We ran PBE0-D3(BJ)//ωB97X-D3(BJ) on the gas-phase dissociative electron attachment e⁻ + MoO2(NH2)(iPr-amd) → MoO2(iPr-amd)⁻ + NH2 (iPr-amd: N,N'-diisopropylacetamidinato) (remark: not checked against measurements) and found that its thermodynamic threshold (T = 0 K) is 1.71 eV.